DFT results

[DFT (PBE)] scheelite-type PbWO4 (I41/a), (001) surface, 9.2 Å film: surface energy = 0.26 J/m2
[hybrid DFT (HSE06)] ZrSnS2Se2 (No. 6), isolated sheet, 2-layer slab: calculated band gap = 0.17 eV
[RPBE] CuPt-ordered Ga2PAs(11-20) surface (No. 160), film thickness 6.0 Å: electron affinity = 4.54 eV
[DFT (PBE)] Ta4WC5 (No. 166), boron-for-carbon substitution (site 2 of 3), site fraction 1/20: substitution energy = 0.01 eV
[HSEsol] GeSe, neutral Se vacancy in a sheet, 36-atom cell (remark: doubtful): electron affinity = 3.59 eV
[PBE+D3(BJ)] CdGeI6 (P312), sheet, 4 layers (remark: doubtful): density of states within about 0.2 eV of the Fermi level = 0.400 states/eV per atom
[PBEsol+D3(BJ)] InAl2P3 (P3m1), (11-20) surface, 4.0 Å film (remark: doubtful: it includes the strain energy of another functional's geometry): surface energy = 0.97 J/m2
[PW91] gallium(III) oxide (No. 148) (remark: doubtful: it includes the strain energy of another functional's geometry): formation energy = -1.77 eV/atom [measured: Ga2O3 (β, C2/m): formation enthalpy -260.3 kcal/mol (298 K)]
[r2SCAN+D3(BJ)] sodium hydride(110) surface (No. 225), film thickness 10.2 Å: electron affinity = 0.89 eV
[rev-vdW-DF2] 2H-NbS2 (P63/mmc), sheet, 1 layer: density of states within about 0.2 eV of the Fermi level = 0.863 states/eV per atom
[DFT (r2SCAN)] PbSi2Ge3 (No. 44), arsenic-for-germanium substitution (next to 2 Pb and 2 Si), with 3.7% arsenic: density of states within about 0.4 eV of the Fermi level = 0.100 states/eV per atom
[DFT (PBE)] Mg2SSe (P3m1): lattice constant a = 4.138 Å, lattice constant c = 13.44 Å, density = 2.660 g/cm³, mean distance to the nearest neighbour = 2.505 Å, shortest distance between two atoms = 2.461 Å
[DFT (PBE)] B2 TaW(110) surface, film thickness 6.9 Å: work function = 4.74 eV
[DFT (PBE)] HfNi, (010) film, about 15 Å thick, with Zr for the outermost Hf: density of states within about 0.2 eV of the Fermi level = 0.735 states/eV per atom
[DFT (PBEsol)] Hf2Ti4C3N3 (No. 1), neutral interstitial hydrogen, 24-atom cell, chemical potentials of the pure elements: formation energy = 1.19 eV
[PET-OMat-S+D3(BJ) (machine-learned potential)] Li2ClBr (No. 123), neutral chlorine-on-bromine antisite, 32-atom cell, chemical potentials of the pure elements: formation energy = -0.62 eV